Simulation summary

Crystal & Symmetry & System & Method & Remark & Insertion voltage for a single Mg atom [V] & Partial atomic volume of a single added Mg atom [Å^3] \\
\hline
GaZr4N3 & P63/mmc & interstitial Mg & r²SCAN & with one Ga atom pushed out of its site & -0.44 & 13.3 \\